Simulation summary

crystal  symmetry  case  theory  remark  result
amorphous GeSe  -  one H2O molecule, at one cell's bottleneck, centred 1.66 Å from the nearest atom of the undisturbed glass, closest contact H to Se 2.19 Å, at the transition state  r2SCAN+rVV10  a learned potential made the glass; a lower path may be missing  QTAIM charge of the molecule -0.06 e; longest molecular bond length 0.980 angstrom; largest shift in position of a host atom 1.35 angstrom; strain energy of the glass network 0.98 eV
amorphous mixed oxide of indium, gallium and zinc in the atomic proportions 3:1:1  -  O atom (bonded to 3 In and 1 Ga; 3.63 Å from the defect) at interstitial H (charge -1; as a hydroxyl; nearest metals Ga at 2.5 Å, In at 2.6 Å, In at 2.6 Å, Ga at 2.6 Å and In at 3.1 Å)  r²SCAN  such values missed their lab check; a learned potential made the glass; metals trap two of the electrons, and in HSE06 such forms are almost never as stable as charge +1  ¹⁷O quadrupolar coupling constant C_Q 4.02 MHz; quadrupolar asymmetry parameter ηQ 0.53
RhF6 adsorbed on Rh(111) precovered with 15.9 Zn per nm²  -  1.01 nm² cell  r2SCAN+rVV10//rev-vdW-DF2  the same calculation in rev-vdW-DF2 missed its lab check on clean surfaces; it may split as it lands; the slab's lower magnetic state isn't used  adsorbate binding energy (negative = attractive) -6.19 eV
amorphous InGaZnO4 of low density (5.24 g/cm³)  -  O atom (bonded to 2 In, 1 Ga and 1 Zn; 3.09 Å from the defect) at an O vacancy with one H 3.9 Å away (charge -1; as H on metal; the missing O was bonded to 2 In and 1 Ga; the metals nearest to the vacant site are In at 1.6 Å, In at 2.0 Å, In at 2.9 Å, In at 3.5 Å and Ga at 3.5 Å)  LAK on r2SCAN geometries  such values missed their lab check; a learned potential made the glass; metals trap two of the electrons, and in HSE06 such forms are almost never as stable as charge +1  ¹⁷O quadrupolar coupling constant C_Q 1.75 MHz
4H-carborundum  -  complex of substitutional As on the Si site and substitutional Cl on the C site, 4H polytype, charge -1, spin 1/2, on the hexagonal site of C and the hexagonal site of Si, about C1 symmetry, nucleus: C with 4 Si at 1.87 to 1.89 Å, 4.41 Å from the atom with the most spin  DD-PBE0 on HSE06 geometries  -  ¹³C isotropic hyperfine parameter a_iso 27.8 MHz; anisotropic ¹³C HFC A_aniso (A∥ = A_iso + 2A_aniso) 1.15 MHz; ∫(ρ↑ − ρ↓) dV over the atom's Voronoi cell 0.014 electrons
adsorbate-free rutile-type TiO2(110)  -  ordered monolayer of the sulfonic acid C12H26O3S (R-SO3H → RSO3* + H*, R = dodecyl, H* on a surface anion), packing density 2.61 molecules/nm², 1 per supercell  rev-vdW-DF2  this kind of calculation missed its lab check; sensitive to the slab's thickness; such changes were mostly too negative  ΔΦ (vacuum level shift, no band bending) -0.69 eV
amorphous mixed oxide of indium, gallium and zinc in the atomic proportions 1:2:1  -  O atom (bonded to 1 In, 1 Ga and 2 Zn; 2.68 Å from the defect) at an O vacancy with one H 3.5 Å away (charge -1; as H on metal; the missing O was bonded to 1 In and 2 Ga; the metals nearest to the vacant site are In at 1.5 Å, Ga at 1.7 Å, In at 2.6 Å, Ga at 2.9 Å and Ga at 3.2 Å)  r²SCAN  such values missed their lab check; a learned potential made the glass; metals trap two of the electrons, and in HSE06 such forms are almost never as stable as charge +1  ¹⁷O quadrupolar coupling constant C_Q 2.46 MHz; quadrupolar asymmetry parameter ηQ 0.89
Ni3Sn4  No. 12  (011) surface orientation, in-plane transport direction orthogonal to [01-1], no grain boundaries, purely diffuse surface scattering  r2SCAN + a Boltzmann size-effect model  not checked against measurements; its bulk resistivity comes from a calculation that missed its lab check  ρ_film (5 nm, 295 K) 53.0 μΩ-cm; ρ_film (10 nm, 295 K) 37.6 μΩ-cm; ρ_film (20 nm, 295 K) 29.4 μΩ-cm
indium(III) phosphide  -  complex of P on the In site and substitutional Si on the In site, global-minimum configuration found for each charge state  DD-r2SCAN  the pair may not be bound  lowest diagonal component of the elastic dipole tensor in its principal axes, for charge state +3 and a Fermi level at the valence band edge (positive if it swells the crystal) -11.8 eV; intermediate principal value of the elastic dipole tensor (positive = expansive) for charge state +3, Fermi level at the VBM -11.0 eV; largest principal elastic dipole component, q = +3, Fermi level referenced to and set at the VBM (positive sign for lattice dilation) -10.0 eV
zinc-blende GaAs  F-43m  As on Ga's site next to Be on Ga's site, charge 0, spin 1/2, about Cs symmetry, nucleus: As with 3 Ga at 2.48 to 2.49 Å and 1 As at 2.52 Å, 4.13 Å from the atom with the most spin, mean of 2 alike  r2SCAN on HSE06 geometries  the isotropic part lacks core polarization; in a test radical the isotropic part was over 25% off the all-electron value  ⁷⁵As isotropic hyperfine coupling constant a_iso 107 MHz; axial hyperfine interaction parameter b for ⁷⁵As (where A∥ = a + 2b) 45.3 MHz
dmap release from adsorbed Al(dmap)(CH3)2, Al(dmap)(CH3)2* → Al(CH3)2* + dmap*, on Al-terminated NiAl(100)  -  dmap: 1-dimethylamino-2-propoxide  harmonic transition-state theory on RPBE//rev-vdW-DF2  -  log10 of the forward rate constant in s⁻¹ at 200 °C 10.2; log10 of the forward rate constant in s⁻¹ at 300 °C 10.7; log10 of the forward rate constant in s⁻¹ at 400 °C 11.1; base-10 logarithm of the per-site reverse rate constant in s⁻¹ at 300 °C and unit coverages 6.1; log10 of the reactive sticking coefficient at 300 °C -4.3
ferroelectric orthorhombic (Pca2_1) HfO2 with 3.12% uncompensated oxygen vacancies (per O site)  -  biaxially strained (+2%) (111) film, Hf32O62 cell, single-domain polarization reversal passing through the tetragonal phase  DFT-LDA  the same calculation in r2SCAN+rVV10 missed its lab check; the tetragonal structure is distorted; real films switch at far lower fields  forward intrinsic coercive field (maximum-slope estimate from the switching path) 16.4 MV/cm; homogeneous-switching coercive field from the path's steepest slope, backward 17.1 MV/cm
bare, unpassivated (001) surface of the monoclinic polymorph of HfO2  -  surface O atom (bonded to 2 Hf, and to Si of the adsorbate; level with the adsorbate-free surface's top heavy atom) beside intact adsorbed SiH4, θ = 0.95 nm⁻²  r2SCAN+rVV10  the surface is metastable, as it has a lower form; at best metastable, as a reacted form is lower; a bond of the surface opens  length of the shortest oxygen–hafnium bond 2.12 angstrom; length of the longest oxygen–hafnium bond 2.21 angstrom; surface–adsorbate O–Si bond length 1.68 angstrom
NbN  P-6m2  Os migration by the vacancy mechanism, on Nb's site, paired with a vacancy of Nb  RPBE on r2SCAN geometries  the same calculation in r2SCAN missed its lab check  Q at fixed vacancy concentration 2.09 eV
elementary reaction cyclo[CH(CH3)CH2CH2CH2CH2]_ads → cyclo[C(CH3)CH2CH2CH2CH2]_ads + H_ads over Al-terminated D023-type ZrAl3(110)  -  -  rev-vdW-DF2  this method missed its lab check  activation energy (Ea) relative to the adsorbed reactant state 1.39 eV; TS energy vs. gas-phase reactant 0.90 eV
transition state in the aqueous cleavage of the Si-N bond of Si(OH)3-NHSiH3 (a cluster model of silicon nitride) by water  -  no further explicit waters, etchant at 1 mol/L, direct path with no adduct; at this point: Si-O forms and Si-N breaks  ωB97M-V/SMD//B3LYP-D4  -  Si-N WBO (bond to leaving group) 0.15; IAO atomic charge at the Si centre 1.84 e; q_IAO(leaving N) -0.99 e; WBI(Si–O, forming) 0.37
reactant-side complex (gas-phase protolysis, Al(OH)2Cl + H2O → Al(OH)3 + HCl)  -  singlet spin state  ωB97X-D3(BJ)  -  entropy relative to the separated reactants at 298 K and 1 bar -134.3 J/(mol K); Hirshfeld partial charge summed over the first reactant's atoms -0.28 e
monoclinic ZrO2  P21/c  Cl on O's site next to F on O's site, charge -1, spin 1/2, on the O site with 3 Zr at a mean 2.09 Å and the O site with 3 Zr at a mean 2.09 Å, about C1 symmetry, nucleus: Zr with 7 O at 2.06 to 2.29 Å, 3.26 Å from the atom with the most spin  r2SCAN on HSE06 geometries  not checked against measurements; this charge is never the stable one  CQ(⁹¹Zr) -20.7 MHz
CuCl(110)  -  reaction Cu* + CO(g) → Cu(CO)* at a top Cu atom (originally bonded to 3 Cl), 1.60 nm² cell  ωB97M-V//r2SCAN+rVV10  not checked against measurements; the whole slab distorted, so it may not be the real surface  ligand-uptake reaction energy -0.65 eV
Al7BN8  No. 8  Pd interstitial, ordered phase of the alloy  r2SCAN with HSE06 band edges  a lower state may be missing; a charge may not be stable; a further charge may be stable  highest thermodynamically stable charge state 4 e
polar orthorhombic (Pca21) HfO2 with Sr on 6.25% of the cation sites and compensating vacancies on 3.12% of the O sites, with the dopants filling adjacent cation planes in turn, normal to the polar phase's c axis  -  stress-free, Hf30Sr2O62 cell  HSE06 on r2SCAN+rVV10 geometries  not checked against measurements  theoretical band gap Eg (counting any defect levels) 5.47 eV
H/Ge(111) at a coverage of one H on every top-layer Ge atom  -  etch step (*Ge)SiH3 + HF(g) → *GeH + SiH3F(g) (HF breaking the last Si-Ge back bond), 1.25 nm² slab model  HSE06-D3(BJ)//r2SCAN+rVV10  its k-points omit Γ, so the gap may be too wide  theoretical Eg of the thin slab before reaction, surface states included 1.82 eV; HOMO level of the slab before the etch step (E_vac = 0) -4.87 eV; E_LUMO − E_vac of the slab before reaction -3.05 eV; theoretical thin-slab energy gap at the reaction saddle point, taking surface states into account 1.83 eV; theoretical HOMO–LUMO gap of the thin slab after the step (including surface states, any gaseous product removed) 1.82 eV; top of the slab's occupied states relative to vacuum at the end of the step, with any evolved gas removed -4.87 eV
α-cristobalite SiO2(101) slab bearing 4.9 single silanols (≡Si-OH) per square nanometer of surface  -  band of the symmetric Mo-Cl stretch of Cl bonded to Mo (one mode per cell) at the reacting site before the step O-MoCl4* + N2H4 → O-MoCl3(NHNH2)* + HCl (earlier: MoCl5 binds at O-H and loses Cl as HCl), A_cell = 1.6 nm²  GGA-PBEsol  -  mean internuclear distance r of the bonds taking part in the stretch 2.244 angstrom
GaN (0001) slab carrying 0.75 Cl per top Ga  -  top Ga atom (originally bonded to 3 N and 2 Cl) carrying 1 H (the surface has 1 Cl fewer), A = 1.05 nm² per surface cell  r2SCAN+rVV10  the polar slab has an unscreened field  Bader charge of the Ga atom 1.47 e; distance the Ga atom is displaced outwards 0.07 angstrom; shortest Ga–surface bond length 1.97 angstrom; number of bonds anchoring the gallium atom to the surface that remain 3
titanium trialuminide  No. 139  He trapped at a vacancy of Al, symmetry-distinct Al site of lowest energy, 4 He–Ti and 8 He–Al contacts  r²SCAN  -  Bader charge on He -0.11 e; He Bader volume 6.4 Å^3
Al2O3 on InGaZn4O7 (both amorphous)  -  O atom (bonded to 1 H at 0.96 Å and 2 Al at 1.79 to 1.81 Å; bonded to the added H; 4.3 Å into the amorphous Al2O3 from the interface) at an O vacancy with added 2 H (charge +2; 1.4 Å into the amorphous Al2O3 from the interface) in a stack  HSE06 ΔSCF  atoms' shifts narrowly missed their lab check; one small model of the interface; includes a wider rearrangement of the stack  O 1s core-level shift with respect to the mean binding energy in the interior of a-Al2O3 without the defect 1.87 eV
amorphous In-Ga oxide (In:Ga = 1:2)  -  H atom (neighbours In at 1.80 Å (which has 5 O), In at 2.11 Å (6 O); nearest O at 2.49 and 2.52 Å) at an O vacancy with one H 2.3 Å away (charge -1; as H on metal; the missing O was bonded to 1 In and 3 Ga; the metals nearest to the vacant site are Ga at 1.6 Å, Ga at 1.7 Å, Ga at 2.3 Å, In at 2.7 Å and Ga at 3.3 Å)  r²SCAN  such values missed their lab check, which had only other elements; a learned potential made the glass; metals trap two of the electrons, and in HSE06 such forms are almost never as stable as charge +1  ²H NMR quadrupolar coupling parameter C_Q 0.047 MHz; quadrupolar asymmetry parameter ηQ 0.42
2H-MoS2  P63/mmc  N on S's site next to a vacancy of S, 2H polytype, at the measured lattice, charge 0, Cs but nearly C3v symmetry, local vibrational mode: the 3rd highest of 3  RPBE  may lie within the host's longitudinal optical band  harmonic frequency ω 494 1/cm
F diffusion along the Σ5 (001) twist grain boundary in bcc W  -  -  r²SCAN  this method missed its lab check  ΔE for moving the solute from its most stable bulk W site to the segregation site (negative = downhill) -3.20 eV
V2N  P-31m  interstitial Be  PBEsol on r2SCAN geometries  not checked against measurements  solution energy of Be relative to bulk Be 2.61 eV
amorphous mixed oxide of indium, gallium and zinc in the atomic proportions 1:3:6  -  In atom (bonded to 5 O; 3.19 Å from the defect) at interstitial H (charge -1; as a hydroxyl; nearest metals Zn at 2.6 Å, Zn at 2.7 Å, Zn at 2.9 Å, Ga at 3.0 Å and In at 3.2 Å)  r²SCAN  such values missed their lab check, which had only other elements; a learned potential made the glass; it may ionize in a larger cell; metals trap two of the electrons, and in HSE06 such forms are almost never as stable as charge +1; the sign means little, as η is near 1  ¹¹⁵In NMR quadrupolar coupling parameter C_Q 122 MHz; quadrupolar asymmetry parameter ηQ 0.93
gaseous WHEt5  -  name: pentaethylhydridotungsten  binary-encounter-Bethe (BEB) theory on G0W0 levels//ωB97X-D3(BJ)  not checked against measurements  total electron impact ionisation cross-section at 70 eV 39.6 Å²; total electron impact ionisation cross-section at 100 eV 37.9 Å²; total electron impact ionisation cross-section at 200 eV 29.3 Å²; total electron impact ionisation cross-section at 500 eV 16.9 Å²; total electron impact ionisation cross-section at 1000 eV 10.2 Å²